First-principles data

1. tetragonal ZrHfSiGeO8 (I-4m2): MACE-MPA-0 (machine-learned potential) elastic modulus C44 82.09 GPa, maximum zone-centre vibrational frequency of the computational cell 921.0 1/cm, HfZrSi2O8–HfZrGe2O8 mixing energy (I-4m2 endmembers as reference) 3.912 meV atom⁻¹, isotropic Poisson ratio (VRH) 0.313, longitudinal sound velocity vl (polycrystalline) 7.241 km s⁻¹, aggregate shear-wave velocity VS 3.776 km s⁻¹
2. orthorhombic GaAl3PSb3 (Amm2): PET-OMAD-S (machine-learned potential) ΔHf -0.2 eV atom⁻¹
3. monoclinic SnNbS2Se2 (Cm), 2D slab, 1 layer: LDA theoretical band-gap energy 0.0 eV
4. Y2Hf2O7 (C2/m), neutral O vacancy (2-fold site), 33-atom cell: PBEsol theoretical maximum gap around the Fermi energy 2.537 eV, theoretical gap between the highest occupied and lowest unoccupied levels 1.824 eV
5. rhombohedral GaInSSe (R3m), 2D slab, 1 layer: PBE+D3(BJ) cleavage energy Ecl 0.3 J m-2
6. Ta2O5, (010) film, about 13 Å thick, with Se for the outermost O: PBE mean nearest-neighbour distance 2.113 Å, geometric thickness (center to center of the outermost atoms) 13.81 Å, separation between a replacement atom and the closest atom in the rest of the thin film 2.576 Å
7. rhombohedral Ga2TeSe (R3m), 2D slab, 1 layer: LDA (remark: doubtful) valence band maximum below the vacuum level 5.3 eV
8. ZrMoTeO8 (P3m1), sheet, 1 layer: HSE06@PBE (remark: doubtful) EA 5.1 eV
9. rhombohedral barium lanthanum ruthenium oxide (Ba2LaRuO6) (R-3): optB88-vdW magnetization M 0.3 μ_B/atom
10. trigonal potassium sodium chromium oxide (K3NaCr2O8) (P-3m1), neutral oxygen-site vacancy (site 2 of 2), 28-atom cell: PBE mean outward relaxation of the nearest neighbours around the defect 0.124 Å, largest host-atom relaxation distance 0.132 Å
11. monoclinic Hf2Te3S3 (Pm), 2D slab, 3 layers: r2SCAN+D3(BJ)-ATM (remark: doubtful) vacuum work function 4.8 eV
12. Zr2Ta5C7 (P-1), Hf substituting for Ta (site 1 of 3), 1 in 10: PBEsol lattice parameter a 3.184 Å, unit-cell edge length b 5.528 Å, lattice constant c 9.568 Å, ⟨dNN⟩ (dopant site, 6-fold coordination) 2.283 Å, change in average atomic volume 0.767 %